Calculated properties

[r2SCAN+rVV10] free-standing (100) slab of polar orthorhombic (Pca21) HfO2 with 6 cation layers, polar axis c, 1×2 cell, bare, doped with 2 N for O and 1 O vacancy per 51 Å² cell, dopants in the middle layers (remark: not checked against measurements; the doped film is only metastable): dopant solution energy referenced to NH3 (taken up) and H2O (released) = 3.488 eV per N, magnitude of the change in the vacuum-level step ΔE_vac due to doping = 0.16 eV
[RPBE//r2SCAN+rVV10] bare β-Ga2O3(010), reaction Ga(hfac)3* + 3 H* (on O) → Ga vacancy holding 3 H + Ga(hfac)3(g) at a top Ga atom (originally bonded to 3 O), 1.37 nm² cell (remark: not checked against measurements; crowded by its periodic images; the surface is metastable, as it has a lower form): etch product desorption energy = -1.02 eV